crystal, symmetry, case, method, remark, result, lab value
Ca4Al2TaNbO12, I4/mmm, -, r²SCAN+rVV10, doubtful, mean electron effective mass 0.43 m_e, -
rocksalt TiN, -, "+1.6% uniaxial strain along [111], other dimensions held", MEAM (force field), -, "energy relative to the unstrained cell 3.561 meV/atom; uniaxial stress, positive in tension 7.410 GPa", -
orthorhombic tridymite (SiO2), "C2221, orthorhombic", -, DFT (PBEsol), -, mean electron effective mass 0.55 m_e, "SiO2 (amorphous): electron mass 0.5 m_e (film, tunnelling effective mass, thermally grown thin oxide, Fowler-Nordheim tunnelling)"
NiAu, "P4/mmm, tetragonal", spins ferromagnetic, DFT (PBEsol), -, largest spin moment on one atom 0.314 μB, -